{"formula": "film of Pt(100) on Ti3Al(10-10), fit 4", "xc": "r2SCAN+rVV10", "work of separation [J/m²]": 6.33, "shortest distance across [Å]": 2.46, "contact potential [eV]": 2.28}
{"formula": "HfRu(110) on CdF2(110), fit 3", "xc": "r2SCAN+rVV10 with HSE06 band edges", "remark": "this method failed a lab check: a barrier's change between two metals on one substrate", "electron barrier [eV]": 0.0361, "hole barrier [eV]": 5.19}
{"formula": "film of rhombohedral Al2O3(01-12) on TiO2(100) (P4_2/mnm)", "xc": "r2SCAN+rVV10", "work of separation [J/m²]": 1.61, "shortest distance across [Å]": 1.82, "interface dipole [eV]": -0.792}
{"formula": "Fm-3m Co2MnSi(110) on Fm-3m LiBr(100)", "xc": "r2SCAN+rVV10", "remark": "this method failed a lab check: work of separation", "work of separation [J/m²]": 0.362}
{"formula": "Sr3Au on an amorphous Al2O3 substrate", "xc": "r2SCAN meta-GGA", "remark": "a learned potential made the glass", "work function of the parted electrode [eV]": 2.53}
{"formula": "CaHfO3–PbSnO3 heterointerface on GdScO3(001)", "xc": "a dielectric-dependent hybrid + SOC", "hole barrier from the first layer into the second [eV]": -0.804, "calculated first layer's gap [eV]": 6.71, "calculated second layer's gap [eV]": 3.22}
{"formula": "Mg-Ir-Al compound Mg2IrAl2", "sg": "#129", "xc": "DFT (PBEsol)", "net magnetic moment [μB/atom]": 0.00}
{"formula": "BaZrO3(100)/Ba3V2O8(0001) heterojunction", "xc": "r2SCAN+rVV10 with HSE06 band edges", "valence offset (film less substrate) [eV]": 1.28, "conduction offset (film less substrate) [eV]": 0.617}
{"formula": "BeZnGa4SnGeP8", "sg": "P-42m", "xc": "DD-r2SCANH with spin-orbit coupling", "excess of the least direct gap over the band gap by DD-r2SCANH [eV]": 0.08}
{"formula": "Mo(110) on top of Zr-ended Zr2SnC(0001) (211 MAX structure)", "xc": "r2SCAN+rVV10", "work of separation [J/m²]": 4.39, "work of adhesion (at most twice the metal's surface energy) [J/m²]": 4.39, "contact angle [degrees]": 72.4, "spacing [Å]": 2.55}
{"formula": "cubic ZrO2(111)/hexagonal MoS2(0001) heterojunction", "xc": "r2SCAN+rVV10 with HSE06 band edges", "valence offset (film less substrate) [eV]": -2.04, "conduction offset (film less substrate) [eV]": 1.51}
{"formula": "LaOs on an amorphous SiO2 substrate", "xc": "r2SCAN with HSE06 band edges", "remark": "a learned potential made the glass; doubtful", "hole barrier [eV]": 6.10}
{"formula": "interface between Mg and InAs(100)", "xc": "r2SCAN with HSE06 band edges", "remark": "this method failed a lab check: a barrier's change between two contacts on one III–V crystal; this method failed a lab check: a barrier's change between two nitrides or other such compounds on Si or Ge", "electron barrier [eV]": -0.723, "hole barrier [eV]": 0.973}
{"formula": "film of Pd2Si(10-10) on V2O5(001)", "xc": "r2SCAN+rVV10", "shortest distance across [Å]": 1.64, "interface dipole [eV]": -2.56}
{"formula": "Ag(111) on top of Sr-ended SrHfO3(101) (orthorhombic perovskite structure)", "xc": "r2SCAN+rVV10 with HSE06 band edges", "electron barrier [eV]": 3.07}
{"formula": "film of NaF(100) on LaBr3(10-10), fit 2", "xc": "r2SCAN+rVV10", "work of separation [J/m²]": 0.122, "shortest distance across [Å]": 3.04, "interface dipole [eV]": 0.227}
{"formula": "interface between Sc and BeTe(110)", "xc": "r2SCAN meta-GGA", "interface energy [J/m²]": -1.15}
{"formula": "Re(0001) on top of TaN-ended TaN(11−21) (ε-TaN structure)", "xc": "r2SCAN+rVV10", "work of separation [J/m²]": 3.78, "work of adhesion (at most twice the metal's surface energy) [J/m²]": 3.78, "contact angle [degrees]": 79.7, "spacing [Å]": 2.05}
{"formula": "In2TeO6", "sg": "#150", "xc": "G0W0 with the Bethe-Salpeter equation (from r2SCAN)", "calculated optical gap by G0W0 and the Bethe-Salpeter equation [eV]": 3.48, "energy of the lowest direct exciton by G0W0 and the Bethe-Salpeter equation [eV]": 3.48, "calculated binding energy of the exciton that the optical gap counts [eV]": 0.22}
{"formula": "film of ScAlN2(100) [wurtzite (11-20)] on CdTe(110)", "xc": "r2SCAN+rVV10", "work of separation [J/m²]": 0.732, "shortest distance across [Å]": 2.18, "interface dipole [eV]": -1.76}
{"formula": "film of KBr(100) on BaAu2O4(100), fit 2", "xc": "r2SCAN+rVV10", "work of separation [J/m²]": 0.635, "shortest distance across [Å]": 2.50, "interface dipole [eV]": -1.60}
{"formula": "film of CdCl2(0001) on NaNO3(0001)", "xc": "r2SCAN+rVV10", "work of separation [J/m²]": 0.128, "shortest distance across [Å]": 3.11, "interface dipole [eV]": -0.0999}
{"formula": "film of In(101) on YScO3(001)", "xc": "r2SCAN+rVV10", "remark": "this method failed a lab check: work of separation", "work of separation [J/m²]": 0.901}
{"formula": "film of CoGa(111) on hexagonal BN(0001)", "xc": "r2SCAN+rVV10", "shortest distance across [Å]": 2.26, "interface dipole [eV]": 1.06}